{"formula": "GaPtNb", "sg": "F-43m", "xc": "r2SCAN", "remark": "doubtful", "harmonic average of the effective mass of holes over crystal directions [mₑ]": 0.349}
{"formula": "Pb2Rb2S3", "sg": "C2/m", "xc": "r2SCAN+SOC", "remark": "doubtful", "harmonic average of the effective mass of holes over crystal directions [mₑ]": 1.756}
{"formula": "Bi2InO4F", "sg": "C2/m", "xc": "TASK", "harmonic average of the effective mass of holes over crystal directions [mₑ]": 1.475}
{"formula": "ordered Ba0.5SrCa1.5SiCl2", "sg": "C2", "xc": "HSE06", "harmonic average of the effective mass of holes over crystal directions [mₑ]": 0.418, "mixing enthalpy with respect to Immm Ba2SrSiCl2 and Immm SrCa2SiCl2 [meV per atom]": 6.304}
{"formula": "ordered Ba0.25Ca0.75HN", "sg": "I4mm", "xc": "TPSS", "harmonic average of the effective mass of holes over crystal directions [mₑ]": 1.049}
{"formula": "ordered InSiTe1.5S1.5", "sg": "Cm", "xc": "r2SCAN+D3(BJ)", "harmonic average of the effective mass of holes over crystal directions [mₑ]": 0.560, "highest Γ-point phonon frequency of the simulation cell [1/cm]": 538.7, "mixing enthalpy with respect to P-31m InSiTe3 and P-31m InSiS3 [meV per atom]": 21.80}
{"formula": "ordered Mg0.5Hg0.5SnP2", "sg": "I-4", "xc": "r2SCAN", "remark": "doubtful: two programs disagree under PBEsol", "harmonic average of the effective mass of holes over crystal directions [mₑ]": 0.239}
{"formula": "BiAg5Ba2S6", "sg": "C2/m", "xc": "r2SCAN", "harmonic average of the effective mass of holes over crystal directions [mₑ]": 1.183}
{"formula": "PdSrF6", "sg": "R-3m", "xc": "PBEsol", "remark": "doubtful", "harmonic average of the effective mass of holes over crystal directions [mₑ]": 4.870}
{"formula": "ZnNa2SiSe4", "sg": "I-4", "xc": "LDA", "harmonic average of the effective mass of holes over crystal directions [mₑ]": 0.461}
{"formula": "GaCd2AgS4", "sg": "I-42m", "xc": "mBJ", "remark": "doubtful", "harmonic average of the effective mass of holes over crystal directions [mₑ]": 1.299}
{"formula": "Pb2Sb2O7", "sg": "C2/m", "xc": "SOGGA", "remark": "doubtful", "harmonic average of the effective mass of holes over crystal directions [mₑ]": 1.772}